α-cristobalite SiO2(101) slab with 4.9 surface NH2 sites per nm², reaction N-H* + MgCp2 → N-Mg(C5H5)* + CpH (first ligand exchange), periodic cell with a 1.63 nm² cross section
functional: rev-vdW-DF2//r²SCAN+rVV10
remark: not checked against measurements; a ligand has slipped in that state; the surface is metastable, as it has a lower form
pre-reaction adsorption energy (negative = energetically favorable): -0.92 eV

H-terminated Si(100)-(2×1) with one H per dimer atom, reaction Si-H* + Ti(NMe2)4 → Si-NMe2* + TiH(NMe2)3 (ligand's swap with surface hydrogen), periodic cell with a 1.18 nm² cross section
functional: r²SCAN+rVV10
remark: not checked against measurements
pre-reaction adsorption energy (negative = energetically favorable): -0.67 eV
reaction energy from separated reactants to separated products: 0.47 eV
energy of the adsorbed products relative to the separated reactants, prior to desorption: -0.15 eV
energy cost of releasing the product molecule from the surface into the gas phase: 0.62 eV

hydrogen-passivated germanium (111) surface, reaction SiCl2(g) + H* → SiHCl2* (insertion in a surface bond) at a surface Ge atom, 1.25 nm² slab cell
functional: HSE06-D3(BJ)//r²SCAN+rVV10
remark: not checked against measurements
ΔE_ads before reaction (negative if bound): -0.67 eV
E(product) − E(separated reactants): -2.25 eV

amorphous Al2O3 (7.2 OH/nm²), etch step *Al + *OH + HI(g) → *Al-I + H2O(g) (HI turning OH into H2O), lateral cell area of 1.11 nm²
functional: RPBE//r²SCAN+rVV10
remark: not checked against measurements; one patch of a glass that a learned potential made; the surface is metastable, as it has a lower form
adsorption energy of the reactant in the initial state, negative when bound: 0.07 eV
reaction energy from the separated reactants to the separated products, at the best site found: -0.42 eV